[PBEsol] TiHfCN [R3m], (11-20) surface, 4.7 Å film (remark: doubtful: it includes the strain energy of another functional's geometry): surface energy σ = 3.63 J m-2
[PBEsol] (010) Cd4PbS5 surface [C2/m], t_film = 7.8 Å: surface energy σ = 0.56 J m-2
[PBEsol] (0001) Zr3CN surface [R-3], t_film = 21.1 Å: work function Φ = 4.67 eV
[PBEsol] CSi7 [R3], Sb substituting for Si (site 2 of 3), 1 in 28: density of states within about 0.4 eV of the Fermi energy = 0.219 states/eV per atom